DFT results

β-gallium(II) selenide (space group #194), +1% uniaxial deformation along [0001]; HSE06+BSE; median energy of optical transitions: 4.827 eV
ZnHF (space group #31), with the lattice vectors of MgHF; G0W0+BSE; median energy of optical transitions: 6.088 eV
Sn₃GeO₈ (space group #71); DFT-r2SCAN; median energy of optical transitions: 9.790 eV
CuC₂N₃ (copper(I) dicyanamide) (space group #63), [001]–[100] shear strain: +1.2%; rev-vdW-DF2; median energy of optical transitions: 5.020 eV; strain energy E_s: 0.001 meV per atom; shear stress: 0.003 GPa
lithium niobate-type zinc metagermanate; MS-B86bl; median energy of optical transitions: 9.270 eV
Ba2AgLiTe2F2 (space group P-4m2), +4.5% shear strain between [001] and [100]; DFT-PBEsol; median energy of optical transitions: 4.784 eV; strain energy E_s: 4.437 meV per atom; shear stress: 1.330 GPa
Sr₂ScBiSn₂O₉ (space group #65); DFT-PBEsol; median energy of optical transitions: 6.311 eV
WSI₄ (space group #2); MS0; median energy of optical transitions: 2.188 eV
SrCu₂GeSe₄ (space group #154), with the lattice vectors of SrCu₂GeS₄; DFT-PBEsol; median energy of optical transitions: 4.014 eV
2H-WTe2 (space group P63/mmc), +1.5% uniaxial strain along [11-20], other dimensions held; r2SCAN+rVV10; median energy of optical transitions: 3.521 eV; strain energy E_s: 2.332 meV per atom; stress along the uniaxial loading direction (positive for tension): 1.941 GPa
S (sulphur) (space group #63); rev-vdW-DF2; median energy of optical transitions: 2.850 eV
Sn3HfS3Se5 (space group P3m1); DFT-PBEsol; median energy of optical transitions: 4.098 eV
TlAlPo2 (space group I4/mcm), +3% biaxial strain in the (001) plane; HSE06+BSE; median energy of optical transitions: 2.976 eV
cinnabar mercuric telluride; HSE06+BSE; median energy of optical transitions: 3.058 eV
YScC3N6 (space group Cm); TASK; median energy of optical transitions: 7.618 eV
BaPbCu₂Se₂F₂ (space group #99); WC; median energy of optical transitions: 4.036 eV